DFT results

WMoSe3Te (No. 156), -2.4% biaxial strain in the (0001) plane
functional: r²SCAN
theoretical Eg: 0.73 eV

ZrHf7Si8 (No. 47), at 16 GPa
functional: rSCAN
theoretical Eg: 0.00 eV

Lu6AuHg (No. 200)
functional: LDA
theoretical Eg: 0.00 eV

MnCoPtNi (No. 74), -3% biaxial strain in the (001) plane, other dimensions held
functional: PBEsol
theoretical Eg: 0.00 eV

cadmium tin arsenide (No. 166)
functional: LDA
theoretical Eg: 0.00 eV
experiment: CdSnAs2 (chalcopyrite, I-42d): band gap = 0.26 eV (0 K)

Cd4S3Te (No. 38), +3% biaxial strain in the (010) plane
functional: PBE0@PBE
theoretical Eg: 1.75 eV

CaLa2TiO6 (No. 14), +0.75% uniaxial strain along [010]
functional: PBEsol
theoretical Eg: 3.23 eV

Mg6S3Se2Te (Cm)
functional: PBE+SOC
theoretical Eg: 2.09 eV

beryllium oxide (No. 216)
functional: GW (G0W0 from PBE)
theoretical Eg: 9.40 eV
experiment: BeO (P63mc): band gap = 10.6 eV

La2S2Te (P-3m1), on the lattice of Nd2S2Te
functional: HSEsol
theoretical Eg: 2.61 eV

HfSnO4 (No. 65), +1.5% shear strain between [010] and [001]
functional: GW (G0W0 from LDA)
theoretical Eg: 4.25 eV

HfSi3O8 (No. 5)
functional: HSE06@PBE
theoretical Eg: 6.89 eV